a mean-field microkinetic model on optB88-vdW//rev-vdW-DF2 (worse than guessing on published processes) predicts that thermal ALD of Ni2Si on Ni-terminated δ-Ni2Si(100) (axes b < a < c) from Ni(CH2CHCH2)2, then SiH3N(CH3)2 (doses: 10 Pa for 2 s then 100 Pa for 10 s, with 5 s purges) (remark: this model missed its lab check; growth from the precursor alone may be false; the precursor already loosens a ligand as it lands; the model has no sink for the precursor's carbon, so any that stays limits growth; saturation is unsure, as dense layers rebuild the surface; unlimited, CVD-like growth from an endless supply of gas, off the film's composition, with solid C favoured) has a net per-cycle Ni growth at 400 °C of 170000 atoms/nm² and a net per-cycle Si growth at 400 °C of 190000 atoms/nm².
a mean-field microkinetic model on r2SCAN+rVV10//rev-vdW-DF2 (worse than guessing on published processes) predicts that an AB-type thermal ALD process for NiSi₂ (A = Ni(Me-amd)2, B = Si₂H₆) on NiSi₂(111) with Si termination (doses: 10 Pa for 2 s then 100 Pa for 10 s, with 5 s purges, Me-amd: N,N'-dimethylacetamidinate) (remark: this model missed its lab check; growth from the precursor alone may be false; the precursor already loosens a ligand as it lands; the model has no sink for the precursor's carbon, so any that stays limits growth; saturation is unsure, as dense layers rebuild the surface; self-limited growth, with solid Si3N4 favoured) has a net per-cycle Ni growth at 200 °C of 2.4 atoms/nm² and a net per-cycle Si growth at 200 °C of 4.8 atoms/nm².
a mean-field microkinetic model on r2SCAN+rVV10//rev-vdW-DF2 (worse than guessing on published processes) predicts that thermal ALD of NiSi on Ni/Si-terminated NiSi(111) from Ni(iPr-amd)2, then SiHCl3, then H2 (doses: 10 Pa for 2 s then 100 Pa for 10 s then 100 Pa for 10 s, with 5 s purges, iPr-amd: N,N'-diisopropylacetamidinate) (remark: this model missed its lab check; growth from the precursor alone may be false; the precursor already loosens a ligand as it lands; the model has no sink for the precursor's carbon, so any that stays limits growth; no growth of NiSi, with solid SiC favoured; that may be false, as this functional puts deposition too far uphill) has a net per-cycle Ni growth at 100 °C of 0.00 atoms/nm², a net per-cycle Si growth at 100 °C of 0.00 atoms/nm², a net per-cycle Ni growth at 300 °C of 0.00 atoms/nm² and a net per-cycle Si growth at 300 °C of 0.00 atoms/nm².